DFT results

Calculations on F segregated to the (21-31) twin boundary in hexagonal close-packed Ru (on Ru sites, solute coverage 3.21 atoms/nm²) with r²SCAN (remark: the solute changed the boundary's structure) yield a shortest F-Ru contact of 2.10 Å, a net atomic charge of the F solute from Bader analysis of -0.71 e and a change in grain boundary normal expansion with respect to the clean boundary of -0.15 Å.